DFT results

According to DFT-r2SCAN, the (0001) surface of Y6UO12 (R-3) (on: anion) has an E_ads(CH3) on an anion of 0.34 eV.
According to r2SCAN+U, the BaVTeO6(10-12) surface (P-31c) (on: anion) has an E_ads(CH3) on an anion of -0.09 eV.